[r²SCAN+rVV10//rev-vdW-DF2] CH3CH2CH2CH3 on Si-terminated NbSi2(10-12) (remark: the same calculation in rev-vdW-DF2 missed its lab check): adsorbate binding energy (negative = attractive) = -0.40 eV, formation energy w.r.t. CH4(g) + H2(g) = 1.81 eV
[transition-state theory with Eckart tunneling on r²SCAN-D4//ωB97X-D3(BJ)] gas-phase reaction Hf(CH3O)(MeCp)2(CH3) + Si(OH)(NH2)3 → Hf(OSi(NH2)3)(CH3O)(MeCp)(CH3) + MeCpH, second reactant: a molecular model of a silanol on nitride; surface modeled: silicon nitride; MeCpH: 1-methylcyclopentadiene (remark: not checked against measurements): log10 of the bimolecular rate constant in cm³/(molecule·s) at 100 °C (high-pressure limit) = -20.5, log10 of the bimolecular rate constant in cm³/(molecule·s) at 200 °C (high-pressure limit) = -19.8, log10 of the bimolecular rate constant in cm³/(molecule·s) at 300 °C (high-pressure limit) = -19.3, log10 of the bimolecular rate constant in cm³/(molecule·s) at 400 °C (high-pressure limit) = -18.9
[PBE0-D3(BJ)//ωB97X-D3(BJ)] gaseous CFCl, name: chlorofluoromethylene (remark: not checked against measurements): EA_v = 0.70 eV, anion vertical electron detachment energy (VEDE) = 1.73 eV
[DFT-HSE06] aluminum arsenide, substitutional Sn impurity at the Al site, Δμ_i = 0 for all elements, relative to the elemental phases (remark: not checked against measurements): midgap formation energy = 1.25 eV, preferred defect charge q with the electron chemical potential at mid-gap = 1 e, formation energy in the +1 charge state with the Fermi level at the valence band maximum = 0.21 eV
[ωB97X-D3(BJ)] exchange reaction WF6(g) + Zn(C2H5)2(g) → W(C2H5)F5(g) + Zn(C2H5)F(g): reaction entropy change ΔS at 298 K and a pressure of 1 bar = 16.3 J/(mol K), zero-point energy correction to the reaction enthalpy = 1.1 kJ/mol
[a mean-field microkinetic model on r²SCAN+rVV10//rev-vdW-DF2 (worse than guessing on published processes)] thermal ALD of TiSi2 on Si-terminated C54-TiSi2(111) from Ti(N(CH3)2)4, then SiHCl3, then H2, doses: 10 Pa for 2 s then 100 Pa for 10 s then 100 Pa for 10 s, with 5 s purges (remark: this model missed its lab check; growth from the precursor alone may be false; the model has no sink for the precursor's carbon, so any that stays limits growth; saturation is unsure, as dense layers rebuild the surface; etching, with solid SiC favoured; that may be false, as this functional puts deposition too far uphill; the precursor alone deposits more if its residues can form a compound): net per-cycle Si growth at 300 °C = -0.84 atoms/nm², net per-cycle Ti growth at 300 °C = -0.42 atoms/nm²
[RPBE] Σ31 (651)[-111] symmetric tilt grain boundary in bcc W (remark: not checked against measurements): interfacial work of separation = 4.41 J/m^2
[transition-state theory on r²SCAN+rVV10] amorphous SiO2 surface with an OH density of 4.1 nm⁻², reaction O-H* + HfCp(OMe)3 → O-Hf(C5H5)(OMe)2* + MeOH (HfCp(OMe)3 = (cyclopentadienyl)trimethoxohafnium) at a full inhibitor layer of (dimethylamino)trimethylsilane (bound by SiMe3(NMe2) + H* → SiC3H9* + C2H7N; 2.8 per nm²), 1.45 nm² slab cell, gas phase at 10 Pa (remark: not checked against measurements; one patch of a glass that a learned potential made; the slab has a lower form; with estimated vibrations): log₁₀ of the net reaction rate per surface site (s⁻¹) at 150 °C, side reactions ignored = -14.5, log₁₀ of the net reaction rate per surface site (s⁻¹) at 250 °C, side reactions ignored = -13.1, log₁₀ of the net reaction rate per surface site (s⁻¹) at 350 °C, side reactions ignored = -12.2
[r²SCAN+rVV10] amorphous HfO2 surface with an OH density of 6.7 nm⁻², reaction O-H* + AsH3 → O-AsH2* + H2, lateral cell area: 1.19 nm² (remark: one patch of a glass that a learned potential made): As-O distance of the bond formed in the reaction, in the product geometry = 1.78 Å
[ωB97M-V//ωB97X-D3(BJ)] gaseous Cu(N2), name: (dinitrogen)copper: Cu 4s contribution to the orbital occupied by the extra electron at the optimized anion geometry = 100 %, rms radius of the added electron's orbital at the anion equilibrium geometry = 2.2 Å
[DFT-PBEsol] polar orthorhombic (Pca21) ZrO2 with Y on 6.25% of the cation sites and compensating vacancies on 1.56% of the O sites, stress-free, one quasi-random Zr30Y2O63 cell, uniform polarization reversal with oxygen crossing the cation planes, through Pbcm (remark: the same calculation in r2SCAN+rVV10 missed its lab check; real films switch at far lower fields): intrinsic switching field from the maximum slope of the energy path, forward = 15.6 MV/cm, backward intrinsic coercive field (maximum-slope estimate from the switching path) = 14.7 MV/cm
[r²SCAN+rVV10//rev-vdW-DF2] NH3/Pt(111), simulation cell of 1.29 nm² in the surface plane: average adsorption energy per adsorbate at a coverage of 0.8 nm⁻² (negative if bound) = -1.36 eV, average adsorption energy per adsorbate at a coverage of 3.1 nm⁻² (negative if bound) = -1.10 eV, average adsorption energy per adsorbate at a coverage of 4.7 nm⁻² (negative if bound) = -0.88 eV
[ωB97M-V/SMD//B3LYP-D4] first intermediate in the aqueous cleavage of the Si-O bond of Si(CH3)(OH)2-OSiH3 (a cluster model of a low-k organosilicate) by H2F3⁻, 3 further explicit waters, etchant at 1 mol/L, associative path; at this point: adduct: bond order (Wiberg) of the Si–O linkage to the departing fragment = 0.69, intrinsic atomic orbital (IAO) charge on the Si center = 1.83 e, intrinsic atomic orbital (IAO) charge of the departing oxygen = -1.02 e, Si-F Wiberg bond order (new bond) = 0.49
[RPBE] Al3Pt2 in P-3m1, Al vacancy defect (remark: the same calculation in r2SCAN missed its lab check on diffusion in compounds): E_m in the basal plane = 1.09 eV, activation enthalpy of diffusion perpendicular to c, ΔH_f + ΔH_m, at stoichiometry and 300 °C = 2.55 eV, diffusion barrier within the basal plane with the lowest metastable state along the pathway as the energy zero = 0.70 eV, migration energy E_m (∥ c) = 1.13 eV, activation energy for diffusion along c (formation + migration), stoichiometric crystal at 300 °C = 2.59 eV
[LAK + Boltzmann transport with a constant relaxation time] Al9Ir2 in P2_1/c, r²SCAN geometry, a < b < c setting (remark: the same calculation in r2SCAN missed its lab check on Hall coefficients for a constant mean free path; a component's sign depends on the scattering that is assumed): directional mean of the ordinary Hall coefficient for ω_cτ ≪ 1 at 295 K (R_H < 0 for electrons) = 0.833 ×10⁻¹⁰ m³/C
[ωB97M-V//ωB97X-D3(BJ)] gas-phase dissociation MoO2(acac)⁺ → MoO(acac)⁺ + O, acac: acetylacetonato (remark: not checked against measurements): dissociation energy (T = 0 K) = 5.58 eV